Calculated properties

Zr5Ru6Al (space group Immm), neutral Zr vacancy (site 3 of 3), 24-atom cell by MS0 -> electronic density of states near the Fermi level (within about 0.4 eV) 0.533 states/eV per atom
Hf3Rh3Ni2B (space group P-62m), neutral Rh-on-Hf antisite, 27-atom cell by BEEF-vdW -> electronic density of states near the Fermi level (within about 0.4 eV) 0.481 states/eV per atom
La₂IrPt₃Ga₄ (space group P4̄m2, #115) by r2SCAN+rVV10 -> electronic density of states near the Fermi level (within about 0.4 eV) 0.530 states/eV per atom
Ba₃AlSn₂O₉ (space group P3̄m1, #164), neutral vacant O site (next to 2 Sn), 30-atom simulation cell by r2SCAN meta-GGA -> electronic density of states near the Fermi level (within about 0.4 eV) 0.012 states/eV per atom
Sr3CaAl8 (space group P3m1), Pb substituting for Al (site 1 of 4), 1 in 24 by HSE06 hybrid DFT -> electronic density of states near the Fermi level (within about 0.4 eV) 0.414 states/eV per atom
PtAu₈Ag₆ (space group R3̄, #148), neutral Pt-on-Au antisite (next to 5 Ag, 7 Au and 1 Pt), 30-atom simulation cell by DFT (PBEsol) -> electronic density of states near the Fermi level (within about 0.4 eV) 0.299 states/eV per atom
HfPdCuIn (space group F4̄3m, #216), Au at the Pd position, site fraction 1/8 by rev-vdW-DF2 -> electronic density of states near the Fermi level (within about 0.4 eV) 0.365 states/eV per atom
Zr₈Ga₂BC (space group P422, #89) by OFR2 -> electronic density of states near the Fermi level (within about 0.4 eV) 1.002 states/eV per atom
Au₆CuAl₂ (space group Fmmm, #69), Ge at the Al position, site fraction 1/6 by HISS -> electronic density of states near the Fermi level (within about 0.4 eV) 0.246 states/eV per atom
TiCu₇Al₅ (space group C2, #5) by DFT-LDA -> electronic density of states near the Fermi level (within about 0.4 eV) 0.376 states/eV per atom
CaIn2SnTe4 (space group P2/m), Mg substituting for In (site 2 of 2), 1 in 8 by rev-vdW-DF2 -> electronic density of states near the Fermi level (within about 0.4 eV) 0.394 states/eV per atom
Hf₃S₂SeTe₃ (space group Cm, #8), neutral vacant Hf site (next to 3 S, 2 Se and 1 Te), 27-atom simulation cell by MS0 (remark: doubtful: the cell, or its vacuum, may be too small for this result) -> electronic density of states near the Fermi level (within about 0.4 eV) 0.046 states/eV per atom
Ba3Hg10In (space group C2/m), neutral In-on-Hg antisite (11-fold site), 28-atom cell by r2SCAN meta-GGA -> electronic density of states near the Fermi level (within about 0.4 eV) 0.467 states/eV per atom
Re₃P₄ (space group P1̄, #2) by SOGGA -> electronic density of states near the Fermi level (within about 0.4 eV) 0.399 states/eV per atom
RhCu₄ (space group I4/m, #87), neutral vacant Rh site, 30-atom simulation cell by HSE06 hybrid DFT -> electronic density of states near the Fermi level (within about 0.4 eV) 0.290 states/eV per atom
YbPd₂Si₂ (space group I4/mmm, #139), neutral vacant Yb site, 25-atom simulation cell by revTPSS -> electronic density of states near the Fermi level (within about 0.4 eV) 0.520 states/eV per atom
Pd5Se8 (space group I-4m2), neutral Pd vacancy (6-fold site), 26-atom cell by HSE06 hybrid DFT -> electronic density of states near the Fermi level (within about 0.4 eV) 0.323 states/eV per atom
TaFeRhZn (space group F4̄3m, #216) by OFR2 -> electronic density of states near the Fermi level (within about 0.4 eV) 0.295 states/eV per atom
WPd₁₂ (space group Im3̄, #204) by SOGGA -> electronic density of states near the Fermi level (within about 0.4 eV) 1.182 states/eV per atom
TaPd (space group P4/nmm), Bi substituting for Pd, 1 in 16 by DFT (PBEsol) -> electronic density of states near the Fermi level (within about 0.4 eV) 0.680 states/eV per atom
NbRu₂Al (space group Fm3̄m, #225), Ag at the Al position, 12.5% Ag doping by r2SCAN+SOC -> electronic density of states near the Fermi level (within about 0.4 eV) 0.364 states/eV per atom
1T-NbS2 (space group P-3m1), Zn substituting for Nb, 1 in 9 by rev-vdW-DF2 -> electronic density of states near the Fermi level (within about 0.4 eV) 0.446 states/eV per atom
CrTa₂NbC₄ (space group R3m, #160), W at the Nb position, site fraction 1/4 by OFR2 -> electronic density of states near the Fermi level (within about 0.4 eV) 0.363 states/eV per atom, spin polarization ratio near the Fermi energy 6.48 %, net spin magnetisation per cell 7.884 Bohr magnetons, largest on-site spin moment 2.285 Bohr magnetons
Ti₃VC₃ (space group Cmcm, #63), neutral vacant C site (site 1 of 2), 28-atom simulation cell by HSE06 hybrid DFT -> electronic density of states near the Fermi level (within about 0.4 eV) 0.306 states/eV per atom